First-principles data

Task: estimate the DD-PBE0 on HSE06 geometries result for a vacancy of Zr in HfZrO4 (space group Pc) (polar orthorhombic phase, Hf and Zr in alternate (001) planes, charge -1, spin 1/2, about C1 symmetry, nucleus: Hf with 7 O at 2.02 to 2.24 Å, 4.57 Å from the atom with the most spin) (remark: the state is in doubt; the isotropic part lacks core polarization).
Answer: ¹⁷⁷Hf Fermi contact hyperfine interaction 1.18 MHz and axial part (A∥ − A_iso)/2 of the ¹⁷⁷Hf hyperfine tensor 0.53 MHz

Task: estimate the HSE06 result for substitutional arsenic on the oxygen site in m-hafnium oxide (charge +2, spin 1/2, on the O site with 3 Hf at a mean 2.08 Å, about C1 symmetry, nucleus: Hf with 6 O at 2.02 to 2.29 Å and 1 As at 2.83 Å, 2.83 Å from the atom with the most spin) (remark: this charge is never the stable one; the isotropic part lacks core polarization).
Answer: ¹⁷⁷Hf Fermi contact hyperfine interaction 62.6 MHz and axial part (A∥ − A_iso)/2 of the ¹⁷⁷Hf hyperfine tensor 9.47 MHz